diffusion of oxygen along the Σ3 (111)[1-10] symmetrical tilt grain boundary in face-centered cubic rhodium
functional: DFT (PBEsol)
remark: the same calculation in r2SCAN missed its lab check
interstitial O Em ∥ [1-10]: 1.38 eV
interstitial O Em ∥ [11-2]: 1.38 eV

O diffusion along the coincidence interface of Rh(111) with Ta-terminated WC-type TaN(0001), 16:13 coincidence cell, rotation angle 13.9°, TaN strained by 1.5% and 1.5%
functional: r2SCAN meta-GGA
remark: this method missed its lab check; an idealized interface
interstitial O Em ∥ [-101]: 2.50 eV
interstitial O Em ∥ [1-21]: 2.50 eV

O diffusion along the coincidence interface of Rh(111) with O-terminated α-quartz SiO2(0001), 13:4 coincidence cell, rotation angle 13.9°, SiO2 strained by -1.5% and -1.5%
functional: RPBE
remark: the same calculation in r2SCAN missed its lab check; an idealized interface
interstitial O Em ∥ [-101]: 1.82 eV
interstitial O Em ∥ [1-21]: 1.82 eV

O diffusion along the coincidence interface of Cu(111) with N-terminated TiN(111), matched at 4:3 surface cells, rotated by 30°, TiN strained by -2.4% and -2.4%
functional: DFT (PBEsol)
remark: the same calculation in r2SCAN missed its lab check; an idealized interface
interstitial O Em ∥ [-101]: 0.50 eV
interstitial O Em ∥ [1-21]: 0.50 eV

O diffusion along the coincidence interface of Cu(111) with bcc Ta(110), coincidence lattice with 14:10 surface cells, θ = 10.2°, ε(Ta) = 3.1%, -2.7%
functional: DFT (PBEsol)
remark: the same calculation in r2SCAN missed its lab check; an idealized interface
interstitial O Em ∥ [-101]: 1.75 eV
interstitial O Em ∥ [1-21]: 1.75 eV

O diffusion along the Σ3 (110) twist grain boundary in bcc Mo
functional: DFT (PBEsol)
remark: the same calculation in r2SCAN missed its lab check
interstitial O Em ∥ [1-12]: 0.94 eV
interstitial O Em ∥ [1-1-1]: 0.99 eV

O diffusion in bulk hcp Ru
functional: r2SCAN meta-GGA
remark: this method missed its lab check
migration barrier of the interstitial O: 1.13 eV

O diffusing along the Rh(111)/TiN(111) CSL interface (Ti termination), 16:13 coincidence cell, rotation angle 13.9°, TiN strained by -0.4% and -0.4%
functional: DFT (PBEsol)
remark: the same calculation in r2SCAN missed its lab check; an idealized interface
interstitial O Em ∥ [-101]: 1.29 eV
interstitial O Em ∥ [1-21]: 1.29 eV